Simulation summary

Task: estimate the CCSD(T)//ωB97X-D3(BJ) result for the gas-phase bond fission of SiClBr yielding SiCl + Br (remark: not checked against measurements).
Answer: bond dissociation energy D_0 3.68 eV

Task: estimate the CCSD(T)//ωB97X-D3(BJ) result for vapor-phase Mg(SH)2 splitting into neutral Mg(SH) and SH fragments (remark: not checked against measurements).
Answer: bond dissociation energy D_0 3.58 eV

Q: What does DFT-r2SCAN give for Au-site Mn at the (111) ISF in Au (#225)?
A: The magnetic moment of Mn at the site nearest the fault plane is 4.35 μ_B and the magnetic moment of Mn far from the fault is 4.33 μ_B.

Task: estimate the HSE06 + Boltzmann transport with a constant mean free path result for WAlB (Cmcm) (r2SCAN structure, axes c < a < b) (remark: not checked against measurements).
Answer: [ρ(B) − ρ(0)]/ρ(0) (orbital, B ⊥ J, mean of three axes, Bλ = 100 T nm) 2.7 %, [ρ(B) − ρ(0)]/ρ(0) (orbital, B ⊥ J, mean of three axes, Bλ = 1000 T nm) 72 %, three-axis-averaged longitudinal orbital magnetoresistance at Bλ = 100 T·nm 1.3 % and three-axis-averaged longitudinal orbital magnetoresistance at Bλ = 1000 T·nm 24 %

Task: estimate the r²SCAN+rVV10 result for a free-standing (100) slab of tetragonal (P42/nmc) HfO2 with 8 cation layers (planes indexed using lattice constants 3.6, 3.6, 5.2 Å, after adsorption of 3 NH3 on each face of the 37 Å² cell) (remark: not checked against measurements; some molecules are loosely bound and turn easily; sensitive to the arrangement of H).
Answer: mean bond length of NH2 with 1 nearest-neighbour cation at the face of lower vacuum energy 2.14 Å, mean QTAIM charge of NH2 bonded to 1 cation at the surface with the lower vacuum energy level -0.66 e, mean Bader charge of NH3 bound to no cations (at the face with the lower vacuum level) -0.01 e, mean bond length of NH3 with 1 nearest-neighbour cation at the face of lower vacuum energy 2.31 Å, mean QTAIM charge of NH3 bonded to 1 cation at the surface with the lower vacuum energy level 0.05 e and mean bond length of oxygen with 3 cation neighbours on the face of lower vacuum level E_vac 2.10 Å

Q: What does DFT-PBEsol give for the Σ17 (410)[001] symmetric tilt grain boundary in L12 Al3Sc (remark: not checked against measurements)?
A: The grain boundary energy is 0.907 J/m2.

Task: estimate the scalar-relativistic r²SCAN result for an isolated pair of neutral Li and Ti atoms (lowest electronic state found).
Answer: highest occupied molecular orbital energy at a separation of 2.2 Å -3.10 eV

Task: estimate the DFT-r2SCAN result for wz-GaN with a cation-site Lu concentration of 16.7% (biaxially strained (-2%) (0001) film, single Ga40Lu8N48 SQS, coherent polarization reversal through the layered hexagonal phase) (remark: not checked against measurements).
Answer: ferroelectric switching barrier 528.4 meV per formula unit, energy of the switched state referenced to the as-built state, dopants staying on the same sites 2.2 meV per formula unit and spontaneous polarization Ps (half the switched charge along c) 131.5 μC cm⁻²

Task: estimate the r²SCAN+rVV10 result for the reaction FC6H4NH2 → C6H5FN* + H* (by N-H scission, opening one of the surface's Si-O bonds) on amorphous SiO2 with 4.1 OH per nm² (1.45 nm² cell) (remark: not checked against measurements; one patch of a glass that a learned potential made; the slab has a lower form).
Answer: reaction energy from the separated reactants to the adsorbed products, with the surface annealed -0.48 eV

Q: What does transition-state theory on rev-vdW-DF2//r²SCAN+rVV10 give for the reaction EtSH → SEt* + H* (dissociative adsorption) on uncovered Cu(111) surface (periodic surface cell, 0.88 nm²) (remark: r2SCAN+rVV10 missed its lab check on barriers)?
A: The base-10 logarithm of the per-site rate (s⁻¹, per free site) of barrier crossing from the gas at 1 Torr and 300 °C is 4.7, the base-10 logarithm of the per-site rate (s⁻¹, per free site) of barrier crossing from the gas at 1 Torr and 400 °C is 4.3, the log10 of the rate constant in s⁻¹ from the adsorbed state at 100 °C is 8.4, the log10 of the rate constant in s⁻¹ from the adsorbed state at 200 °C is 9.4, the log10 of the rate constant in s⁻¹ from the adsorbed state at 300 °C is 10.0 and the log10 of the rate constant in s⁻¹ from the adsorbed state at 400 °C is 10.4.

Task: estimate the r²SCAN+rVV10 result for a shorted parallel-plate capacitor made of (0001)-oriented WZ Al0.75Y0.25N and (111)-oriented, tantalum-terminated TaN electrodes (8-cation-layer film, minority cations ordered in zigzag chains, NaCl-type TaN electrodes strained to the film's lattice, monodomain, sharp interfaces) (remark: not checked against measurements).
Answer: lower principal value of the electrode's lattice-mismatch strain when fitted to the film (positive if stretched) 3.7 % and higher principal epitaxial strain of the electrode on the film (tensile positive) 7.8 %

Q: What does optB88-vdW//rev-vdW-DF2 give for the reaction of adsorbed CpTiCl3 with adsorbed AlH3 to give adsorbed CpTiCl2 and AlH3Cl on Al3Ti(110) with Al termination (remark: this method puts whole depositions too far uphill)?
A: The reaction energy E_rxn, non-interacting separate adsorbates is -0.87 eV.

Q: What does LAK on r²SCAN geometries give for an O atom (bonded to 3 Ga at 1.87 to 1.95 Å) (the 3rd highest in coupling of 3 such) in am-Ga2O3 (pristine, quenched model 1) (remark: such values missed their lab check; a learned potential made the glass)?
A: The ¹⁷O quadrupole coupling constant (C_Q) is 5.05 MHz.

Task: estimate the DFT-PBEsol result for the Y-site vacancy at the Si/Y-terminated surface of the CrB-type YSi(001) slab (unreconstructed surface) (remark: the same calculation in r2SCAN missed its lab check on pure metals' adatoms; a lower path may exist; this ideal face wouldn't be stable in equilibrium).
Answer: migration energy perpendicular to [100] 2.90 eV and sum of formation and migration energies for diffusion across [100], stoichiometric composition at 300 °C 4.01 eV

Task: estimate the r²SCAN+rVV10 result for the reaction Hf(Me2amd)* + F* + H(Me2amd)(g) → Hf(Me2amd)2* + HF(g) (Me2amd = N,N'-dimethylacetamidinate) at a top Hf atom (originally bonded to 6 F) on HfF4(100) facet (1.52 nm^2 surface supercell) (remark: not checked against measurements; a state may be metastable).
Answer: ligand uptake energy (negative = exothermic) 0.21 eV

Task: estimate the RPBE result for Ta (#229) (under uniaxial compression along [100], all other stress components relaxed).
Answer: σ_true (compression positive) at compressive strain ε = 0.8% 1.03 GPa, σ_true (compression positive) at compressive strain ε = 2% 2.69 GPa, σ_true (compression positive) at compressive strain ε = 4% 5.40 GPa, σ_true (compression positive) at compressive strain ε = 5% 6.48 GPa, σ_true (compression positive) at compressive strain ε = 5.5% 6.79 GPa and σ_true (compression positive) at compressive strain ε = 6% 6.80 GPa

Task: estimate the rev-vdW-DF2 result for the surface reaction CH3C(CH2)NCCHN_ads → CH3C(CH)NCCHN_ads + H_ads on CoAl(110), Al/Co termination (remark: this method missed its lab check).
Answer: activation energy from the adsorbed reactant 0.25 eV

Q: What does DFT-HSE06 give for As on C's site next to interstitial H in C (Fd-3m) (in its lowest form at each charge) (remark: the pair may not be bound)?
A: The (+/0) charge transition level above the VBM is 2.42 eV, the pressure coefficient of ε(+1/0) − EV is -11 meV/GPa and the ∂(E_CBM − ε(+1/0))/∂P is 17 meV/GPa.

Q: What does PBEsol on HSE06 geometries give for substitutional Cr on the Ga site in indium gallium zinc oxide (InGaZnO4) (#10) (Ga and Zn ordered in rows, charge +2, spin 1/2, about Cs symmetry, nucleus: Cr with 5 O at 1.63 to 2.15 Å, part of the defect and with the most spin) (remark: transition-metal guests' couplings missed their lab check; the orbital term is left out, and may be large)?
A: The isotropic ⁵³Cr hyperfine coupling constant is 24.3 MHz and the anisotropic hyperfine constant b of ⁵³Cr (A∥ = a + 2b) is 24.6 MHz.

Q: What does PBE0-D3(BJ)//ωB97X-D3(BJ) give for the separation of gas-phase Ru(NH2) into neutral Ru and NH2 fragments (remark: not checked against measurements; an atom's spin-orbit lowering may be too small)?
A: The bond dissociation energy D_0 is 2.62 eV.

Q: What does r²SCAN+rVV10//rev-vdW-DF2 give for NH3* on Si-terminated NbSi2(10-12) (remark: the same calculation in rev-vdW-DF2 missed its lab check on binding energies)?
A: The harmonic Gibbs free energy of adsorption at 10 Pa and 200 °C is 0.21 eV, the harmonic Gibbs free energy of adsorption at 10 Pa and 300 °C is 0.43 eV and the harmonic Gibbs free energy of adsorption at 10 Pa and 400 °C is 0.66 eV.

Q: What does r²SCAN+rVV10 give for H2O2/Si(100)-(2×1) with NH2 and H on opposite ends of each dimer and every NH2 on the same side of the row (non-dissociative adsorption, θ = 0.85 nm⁻²) (remark: not checked against measurements; at best metastable, as a reacted form is lower in r2SCAN+rVV10)?
A: The adsorption energy E_ads (negative = exothermic) is -0.66 eV.

Task: estimate the CCSD(T)//ωB97X-D3(BJ) result for the gas-phase bond fission of WO2I2 yielding WO2I + I (remark: not checked against measurements; some of this molecule's thresholds have a large triples correction).
Answer: bond dissociation energy D_0 3.19 eV

Task: estimate the r²SCAN+rVV10 result for the reaction SiH3* → SiH2* + H* (decomposition of an adsorbed fragment; the group's H moves to a surface C atom that is bonded to its site) at two bonded surface atoms (Si-SiH3 and bare C) on 4H-SiC(11-20), otherwise H-terminated (periodic surface cell, 1.07 nm²) (remark: not checked against measurements).
Answer: reaction energy, E(products) − E(reactants) -0.56 eV

Q: What does DFT (LDA) give for polar orthorhombic (Pca21) ZrO2 with Fe on 18.8% of the cation sites and compensating vacancies on 4.69% of the O sites (unstressed, disorder represented by a single Zr26Fe6O61 quasirandom cell) (remark: not checked against measurements)?
A: The unit-cell edge length a is 5.180 Å, the unit-cell parameter b is 4.981 Å and the c-axis length is 5.017 Å.

Task: estimate the r²SCAN-D4//ωB97X-D3(BJ) result for gaseous Ru(chd)(CO)3 (name: tricarbonyl(1,3-cyclohexadiene)ruthenium) (remark: not checked against measurements).
Answer: vertical IP 8.12 eV, adiabatic ionization energy 7.50 eV, AEA with rearrangement upon electron attachment 0.70 eV and vertical photodetachment energy of the anion in its rearranged form 2.23 eV

Task: estimate the DFT-PBEsol result for substitutional Zr on the Mo site at the 1/2⟨111⟩ screw dislocation in Mo (#229) (1/2⟨111⟩ dislocation, line along ⟨111⟩, one defect every 8.1 Å along the dislocation).
Answer: Zr nearest-neighbour distance at the dislocation core 2.7 Å, net charge of Zr at the dislocation core from Löwdin population analysis -0.09 e, separation between the most favourable binding site and the centre of the dislocation core 2.9 Å and excess Voronoi volume of the lowest-energy site, evaluated in the undecorated dislocation core 1.6 %

Q: What does HSE06 on r²SCAN geometries give for shear displacement of 1/2[1-10] across the (111) slip plane in indium phosphide (InP) (#216) (shuffle set, free-hole concentration of 10×10²⁰ cm⁻³) (remark: not checked against measurements)?
A: The unstable stacking-fault energy, relaxed only along the normal is 1014 mJ/m².

Q: What does PBE0-D3(BJ) on r²SCAN+rVV10 geometries give for one N2 molecule in amorphous organosilicate dielectric (SiCOH) averaging 0.67 methyl groups per silicon atom (simulated as Si27C18O45H54) (at one supercell's bottleneck, with a closest N–H contact of 2.45 Å and its centre 1.8 Å from the nearest atom of the empty host) (remark: not checked against measurements; the glass is a bond-switching model; the gas only turns or shifts at the saddle; the top is approximate, as no saddle converged)?
A: The overall permeation barrier along the optimal minimum-energy path (MEP) through the glass, referenced to the isolated gas species is 0.17 eV and the activation energy for diffusion, from the most stable site to the top of the easiest path through the glass is 0.39 eV.

Task: estimate the rev-vdW-DF2 result for HCl* on Al-terminated Al3Ta(110) (remark: this method missed its lab check).
Answer: E_ads (negative if bound) -0.28 eV

Q: What does a collision-limit estimate on r²SCAN-D4//PBE0-D3(BJ) give for the gas-phase reaction TiMe4 → TiMe3 + Me (remark: not checked against measurements)?
A: The upper bound on log10(k∞/s⁻¹) at 200 °C is -10.3, the upper bound on log10(k∞/s⁻¹) at 300 °C is -5.3 and the upper bound on log10(k∞/s⁻¹) at 400 °C is -1.7.

Task: estimate the r²SCAN+rVV10 result for Sc/Nb co-doped tetragonal ZrO2 (P42/nmc) with 3.12% Sc and 3.12% Nb on the cation sites (unstressed, disorder represented by a single Zr30ScNbO64 quasirandom cell) (remark: this method missed its lab check).
Answer: mean static k value at fixed strain 50.5, minimum principal static dielectric constant (clamped, constant strain) 18.5, intermediate principal clamped static permittivity ε^S 66.0 and highest principal component of the static clamped-strain permittivity 67.1